Calculated properties

CCSD(T)//ωB97X-D3(BJ) gives the formation of the CuBr⁺/Cl⁻ ion pair in electron collisions with free CuClBr molecules (remark: not checked against measurements) a thermochemical threshold E_th(0 K) of 8.50 eV. PBE0-D3(BJ)//ωB97X-D3(BJ) predicts that the gas-phase dissociative ionization e⁻ + SnOF2 → SnF2⁺ + O + 2 e⁻ (remark: not checked against measurements) has a thermochemical threshold E_th(0 K) of 12.77 eV. PBE0-D3(BJ)//ωB97X-D3(BJ) predicts that the gas-phase dissociative ionization e⁻ + AlMe2(OtBu) → AlMe(OtBu)⁺ + CH3 + 2 e⁻ (remark: not checked against measurements) has a thermochemical threshold E_th(0 K) of 9.64 eV. r2SCAN-D4//ωB97X-D3(BJ) gives dissociative electron attachment to gas-phase CH₂=CHCN forming CHCHCN⁻ + H (parent molecule: acrylonitrile) (remark: not checked against measurements) a thermochemical threshold E_th(0 K) of 2.87 eV. PBE0-D3(BJ)//ωB97X-D3(BJ) predicts that the gas-phase dissociative electron attachment e⁻ + AlH(iBu) → Al(iBu) + H⁻ (remark: not checked against measurements) has a thermochemical threshold E_th(0 K) of 1.50 eV. r2SCAN-D4//ωB97X-D3(BJ) predicts that the gas-phase dissociative electron attachment e⁻ + TaO2H → TaO2⁻ + H (remark: not checked against measurements) has a thermochemical threshold E_th(0 K) of 1.02 eV. PBE0-D3(BJ)//ωB97X-D3(BJ) gives the gas-phase dissociative ionization e⁻ + SnMe3F → SnMe3 + F⁺ + 2 e⁻ (remark: not checked against measurements) a thermochemical threshold E_th(0 K) of 22.61 eV. ωB97M-V//ωB97X-D3(BJ) predicts that the gas-phase ion-pair formation e⁻ + iPrOH → (CH3)2COH⁺ + H⁻ + e⁻ (parent molecule: isopropanol) (remark: not checked against measurements) has a thermochemical threshold E_th(0 K) of 9.22 eV. ωB97M-V//ωB97X-D3(BJ) gives the gas-phase ion-pair formation e⁻ + Ru(iPrCp)2 → Ru(iPrCp)⁺ + iPrCp⁻ + e⁻ (remark: not checked against measurements) a thermochemical threshold E_th(0 K) of 9.76 eV. r2SCAN-D4//ωB97X-D3(BJ) predicts that the gas-phase ion-pair formation e⁻ + CF3CF=CH2 → CF3⁻ + CH2=CF⁺ + e⁻ (parent molecule: 2,3,3,3-tetrafluoropropene) (remark: not checked against measurements) has a thermochemical threshold E_th(0 K) of 11.59 eV. B2GP-PLYP-D3(BJ)//ωB97X-D3(BJ) predicts that the gas-phase dissociative electron attachment e⁻ + C2H2 → CH⁻ + CH (parent molecule: acetylene) (remark: not checked against measurements) has a thermochemical threshold E_th(0 K) of 8.68 eV. ωB97M-V//ωB97X-D3(BJ) predicts that the gas-phase ion-pair formation e⁻ + SnMe2(SiH3) → SnMe2⁺ + SiH3⁻ + e⁻ (remark: not checked against measurements) has a thermochemical threshold E_th(0 K) of 7.86 eV. PBE0-D3(BJ)//ωB97X-D3(BJ) predicts that the gas-phase dissociative ionization e⁻ + ZnPh2 → ZnPh⁺ + Ph + 2 e⁻ (remark: not checked against measurements) has a thermochemical threshold E_th(0 K) of 10.51 eV. ωB97M-V//ωB97X-D3(BJ) gives the gas-phase dissociative ionization e⁻ + NbO2Cl → NbOCl⁺ + O + 2 e⁻ (remark: not checked against measurements) a thermochemical threshold E_th(0 K) of 14.49 eV. PBE0-D3(BJ)//ωB97X-D3(BJ) gives the gas-phase dissociative electron attachment e⁻ + MgH(OEt) → MgH⁻ + OEt (remark: not checked against measurements; a structure keeps a stray imaginary mode) a thermochemical threshold E_th(0 K) of 3.05 eV. r2SCAN-D4//ωB97X-D3(BJ) gives the gas-phase dissociative electron attachment e⁻ + MoOF2 → MoF2 + O⁻ (remark: not checked against measurements) a thermochemical threshold E_th(0 K) of 5.39 eV. B2GP-PLYP-D3(BJ)//ωB97X-D3(BJ) predicts that the gas-phase dissociative electron attachment e⁻ + SiMe3(O2CH) → SiMe3⁻ + O2CH (remark: not checked against measurements) has a thermochemical threshold E_th(0 K) of 4.73 eV. B2GP-PLYP-D3(BJ)//ωB97X-D3(BJ) gives the dissociative (e,2e) reaction of gas-phase BaH yielding Ba⁺ and atomic H (remark: not checked against measurements) a thermochemical threshold E_th(0 K) of 7.04 eV. CCSD(T)//ωB97X-D3(BJ) gives dissociative electron capture by gaseous ZrCl₂(NH₂) to give ZrCl(NH₂)⁻ and atomic chlorine (remark: not checked against measurements) a thermochemical threshold E_th(0 K) of 4.33 eV. B2GP-PLYP-D3(BJ)//ωB97X-D3(BJ) predicts that the ionizing electron–Zr(NH₂)₂ collision producing Zr(NH₂) + NH₂⁺ + 2e in the gas phase (remark: not checked against measurements; a ground state's spin is unsure; spin-contaminated) has a thermochemical threshold E_th(0 K) of 15.35 eV. CCSD(T)//ωB97X-D3(BJ) predicts that the gas-phase electron-impact dissociative ionization e + GeH₃Br → GeH₂Br⁺ + H + 2e (remark: not checked against measurements) has a thermochemical threshold E_th(0 K) of 11.38 eV. r2SCAN-D4//ωB97X-D3(BJ) gives the gas-phase dissociative electron attachment e⁻ + SnCl2(OiPr) → SnCl2⁻ + OiPr (remark: not checked against measurements) a thermochemical threshold E_th(0 K) of -0.21 eV. B2GP-PLYP-D3(BJ)//ωB97X-D3(BJ) gives the gas-phase dissociative electron attachment e⁻ + GaH2(NEtMe) → GaH2⁻ + NEtMe (remark: not checked against measurements) a thermochemical threshold E_th(0 K) of 2.41 eV. CCSD(T)//ωB97X-D3(BJ) gives the gas-phase dissociative ionization e⁻ + C2Cl4 → CCl2⁺ + CCl2 + 2 e⁻ (parent molecule: tetrachloroethylene) a thermochemical threshold E_th(0 K) of 14.08 eV.